Computed values

Compound & Space group & Case & Method & Density of states at the Fermi level [states/(eV atom)] \\
\hline
ruthenium (Ru) & No. 194 & random substitution of ruthenium by magnesium, 6.2 per 100 lattice sites & DFT-PBEsol & 0.83 \\